CNbZr in #156 ((3,3) superlattice) was studied in DFT (LDA) (remark: doubtful: it includes the strain energy of another functional's geometry), where its ΔH_f equals -0.56 eV per atom.
Within DFT (r2SCAN), CdMgMo6 in #200 ((1,1) superlattice) is found to have a ΔH_f of 0.30 eV per atom.
Within MS-PBEl, BaHgSnSr in #123 ((1,1) superlattice) (remark: doubtful: it includes the strain energy of another functional's geometry) is found to have a ΔH_f of -0.63 eV per atom.
Within vdW-DF2, AgNi2Pb in #139 (remark: doubtful: it includes the strain energy of another functional's geometry) is found to have a ΔH_f of 0.38 eV per atom.
Within DFT (PBEsol), Mo3Nb2Ti in #65 is found to have a ΔH_f of -0.10 eV per atom.
Within r²SCAN+SOC, Hf2GaC in R3m is found to have a ΔH_f of -0.84 eV per atom.
Within DFT (LDA), Ag3Ti in #59 (remark: doubtful: it includes the strain energy of another functional's geometry) is found to have a ΔH_f of 0.04 eV per atom.
Bi4Cs3RbSn4 in #8 was studied in DFT (PBEsol), where its ΔH_f equals -0.29 eV per atom.
Within RPA@r²SCAN, tantalum phosphide in #109 is found to have a ΔH_f of -1.02 eV per atom.
Within DFT (r2SCAN), Ir6TiZr in #166 ((2,2) superlattice) is found to have a ΔH_f of -0.80 eV per atom.
Cd2SeTe3Zn2 in #160 ((4,4) superlattice) was studied in DFT (LDA) (remark: doubtful: it includes the strain energy of another functional's geometry), where its ΔH_f equals -0.27 eV per atom.
Within DFT (LDA), Pt4SnU in #216 (remark: doubtful: it includes the strain energy of another functional's geometry) is found to have a ΔH_f of -0.46 eV per atom.
Within DFT (PBEsol), BaIr2Sr in #26 is found to have a ΔH_f of -0.15 eV per atom.
Within DFT (PBEsol), Nb6TeS in Pm-3 (1 + 1 superlattice) is found to have a ΔH_f of -0.22 eV per atom.
IrSi2 in #12 was studied in DFT (r2SCAN), where its ΔH_f equals -0.50 eV per atom.
Within WC, GeHfTi in #129 (remark: doubtful: it includes the strain energy of another functional's geometry) is found to have a ΔH_f of -0.74 eV per atom.
N2Ra in #15 was studied in mBEEF (remark: doubtful: it includes the strain energy of another functional's geometry), where its ΔH_f equals -0.47 eV per atom.
CuHg2BSe4 in I-4 was studied in mBEEF, where its ΔH_f equals -0.15 eV per atom.
Within r²SCAN+rVV10, NiPd2PtSi2 in #11 ((4,4) superlattice) is found to have a ΔH_f of -0.65 eV per atom.
Ti6SnPb in Pm-3 (1 + 1 superlattice) was studied in rMS-RPBEl (remark: doubtful: it includes the strain energy of another functional's geometry), where its ΔH_f equals -0.23 eV per atom.
Pb3SnTe4 in #12 was studied in hybrid DFT (HSE06), where its ΔH_f equals -0.42 eV per atom.
Within SevenNet-0 (machine-learned potential), Al3AsGa3N3P2 in #6 ((1,1) superlattice) is found to have a ΔH_f of -0.44 eV per atom.
O4SnV in #65 ((1,1) superlattice) was studied in AM05 (remark: doubtful: it includes the strain energy of another functional's geometry), where its ΔH_f equals -1.91 eV per atom.
S4TiZr in #12 was studied in r²SCAN+D3(BJ), where its ΔH_f equals -1.71 eV per atom.